Computed values

rhombohedral ZnInGaO₄ (space group #160), La_Ga defect
functional: DD-RSH-CAM
nearest-neighbour distance d_NN of La (neighbour: O), charge +2: 2.22 Å
off-center distance of the La dopant, charge state +2: 0.33 Å

B-Ta2O5 (space group C2/c), La on Ta's site
functional: r2SCAN
remark: this charge state isn't settled
nearest-neighbour distance d_NN of La (neighbour: O), charge +4: 2.24 Å
off-center distance of the La dopant, charge state +4: 0.58 Å